First-principles data

[DFT (PBEsol)] CsAgLi2Sn2S4 (Cm, monoclinic): wavenumber of the lowest-lying optical phonon at the Brillouin zone centre (negative if imaginary) = 30.94 cm⁻¹, average ε_∞ = 5.857, long-wavelength index of refraction (isotropic average) = 2.420
[DFT (r2SCAN)] AgAlTe2 (silver aluminum telluride) (P42/m, tetragonal): computed band gap = 2.2 eV; vs lab value: AgAlTe2 (I-42d): band gap = 2.27 eV
[HSE03] Ag5Mg (R32, rhombohedral): atomic volume = 18 A^3/atom
[hybrid DFT (HSE06)] CoAl4As4Se (R3m, rhombohedral): atomic volume = 23 A^3/atom
[hybrid DFT (HSE06)] CdHfO3 (cadmium hafnate) (R-3, rhombohedral), with the lattice vectors of CaHfO3: computed band gap = 4.4 eV
[rVV10] Sn3S5Se (R3, rhombohedral): m_h* (harmonic average over directions) = 0.676 m0, G_Hill = 19.95 GPa, polycrystalline Young's modulus (Hill) = 50.51 GPa, second-order elastic constant C11 = 110.3 GPa, second-order elastic constant C12 = 32.02 GPa
[DFT (LDA)] Sc6InGa2S3 (C2/m, monoclinic): DOS within ~0.4 eV of E_F = 0.474 states/eV per atom
[DFT (r2SCAN)] TiGaSi (Cmcm, orthorhombic), ε = +1.6% along [010], all other strain components zero (remark: without LO-TO splitting): maximum zone-center phonon frequency (no LO-TO splitting) = 400 cm⁻¹
[DFT (PBEsol)] InScAl3N5 (R3m, rhombohedral), uniaxial strain ε = -2.4% along [0001]: wavenumber of the lowest-lying optical phonon at the Brillouin zone centre (negative if imaginary) = 66.43 cm⁻¹, average ε_∞ = 5.743, long-wavelength index of refraction (isotropic average) = 2.397, birefringence Δn (n_e − n_o) = -0.051
[DFT (r2SCAN)] YTiCu2 (P4/mmm, tetragonal): intraband plasma energy for polarisation parallel to the c axis = 3.220 eV, directionally averaged resistivity–mean free path product = 11.85 10⁻¹⁶ Ω m², ρ_0λ within the basal plane = 10.67 10⁻¹⁶ Ω m², ρλ along the c-axis = 15.21 10⁻¹⁶ Ω m²
[DFT (LDA)] YScAg2 (P4/mmm): DOS within ~0.2 eV of E_F = 0.783 states/eV per atom, ⟨v_F⟩ = 3.946 10⁵ m/s
[HSE06+D3(BJ)] NaTaOCl4 (C2, monoclinic), -1.6% biaxial strain parallel to (100): atomic volume = 21 A^3/atom
[MACE-MPA-0 (machine-learned potential)] HfZr2Ru3 (P4/mmm, tetragonal), uniaxial strain ε = -3% along [001] (remark: without LO-TO splitting): maximum zone-center phonon frequency (no LO-TO splitting) = 252 cm⁻¹
[DFT (r2SCAN)] ZrSi2C3 (Imm2): m_h* (harmonic average over directions) = 0.813 m0
[SevenNet-l3i5 (machine-learned potential)] W3Ta (Ama2) (remark: without LO-TO splitting): maximum zone-center phonon frequency (no LO-TO splitting) = 217 cm⁻¹
[HISS] TiAlSi (P3212, trigonal): computed band gap = 0.0 eV